Simulation summary

formula; symmetry; case; theory; remark; result
amorphous form of InGaZnO4; -; "O atom (bonded to 1 In, 1 Ga and 1 Zn; 2.87 Å from the defect) at an O vacancy with one H 3.5 Å away (charge -1; as H on metal; the missing O was bonded to 3 In and 1 Ga; the metals nearest to the vacant site are In at 1.6 Å, In at 1.8 Å, In at 2.2 Å, Zn at 3.5 Å and Ga at 3.6 Å)"; r²SCAN; "such values missed their lab check; a learned potential made the glass; metals trap two of the electrons, and in HSE06 such forms are almost never as stable as charge +1"; "quadrupole coupling C_Q of ¹⁷O 3.89 MHz; field-gradient asymmetry η 0.20"
As-vacancy defect near the Al2O3–In0.5Ga0.5As(001) (cation-terminated) interface; -; 7.9 Å into the In0.5Ga0.5As from interface 1, the upper cation-terminated (001) face of In0.5Ga0.5As against Al2O3, at a site bonded to 2 Ga + 2 In; TASK; "one site in one model; one charge is only metastable; the defect moves or rebonds away from this site; not converged with the cell's size; the same calculation in HSE06 missed its lab check"; "transition level above valence band of In0.5Ga0.5As (-1/-3) 0.98 eV; transition level above valence band of In0.5Ga0.5As (-2/-3) 0.90 eV"
Al/Ru-terminated RuAl(110) with adsorbed RuCl3; -; -; detailed balance with unit sticking on r2SCAN+rVV10//rev-vdW-DF2; "the same calculation in rev-vdW-DF2 missed its lab check on binding energies; some starts fell apart, so it may be short-lived; the slab's lower magnetic state isn't used"; "log10 of the desorption rate constant in s⁻¹ (200 °C) -33.2; log10 of the desorption rate constant in s⁻¹ (300 °C) -24.1; log10 of the desorption rate constant in s⁻¹ (400 °C) -17.8"
hexagonal Ta5N6; P63/mcm; Si replacing Ta, the lowest of the inequivalent sites; PBEsol on r2SCAN geometries; not checked against measurements; solution energy (against bulk Si and bulk Ta) 1.78 eV
reaction Ir(C2H4)2(acac)* → Ir(C2H4)2* + acac* on Ir(111) precovered with 5.6 CO per nm²; -; 1.61 nm² cell, acac: acetylacetonate; harmonic transition-state theory on r2SCAN+rVV10//rev-vdW-DF2; "the same calculation in rev-vdW-DF2 missed its lab check on clean surfaces' barriers; DFT didn't follow the whole path; may be too fast, as any rise to the separated fragments isn't counted"; "log10 of the forward rate constant in s⁻¹ (200 °C) 6.2; log10 of the forward rate constant in s⁻¹ (300 °C) 7.4; log10 of the forward rate constant in s⁻¹ (400 °C) 8.2; log10 of the reaction probability per collision from the gas (300 °C, if the layer doesn't block it) 0.0"
(0001) face of beta-Si3N4 carrying 6.0 NH2 and 6.0 NH groups per square nanometer; -; etch step (*N)2(*NH)Si(CH3) + HF(g) + H2O(g) → (*N)2SiF(CH3)···*NH2 + H2O(g) (HF adding across the Si-N back bond (to *NH), with H2O as the proton's relay), 1.50 nm² cell; rev-vdW-DF2//r2SCAN+rVV10; "r2SCAN+rVV10 missed its lab check on barriers; a proton is already shared or passed in the adsorbed state"; activation barrier (from the adsorbed state) 1.35 eV
amorphous indium zinc oxide with an atomic In:Zn ratio of 5:1; -; Zn atom (bonded to 5 O at 1.99 to 2.15 Å), defect-free, quenched sample 3; r²SCAN; "such values missed their lab check; a learned potential made the glass"; "quadrupole coupling C_Q of ⁶⁷Zn -11.2 MHz; field-gradient asymmetry η 0.66"
SiCl4 adsorbed on the Cp-precovered, Co/Si-terminated CoSi(100) surface (1.9 Cp/nm²); -; 1.56 nm² cell; RPBE//rev-vdW-DF2; the same calculation in rev-vdW-DF2 missed its lab check on clean surfaces; adsorption energy (negative if bound) 0.35 eV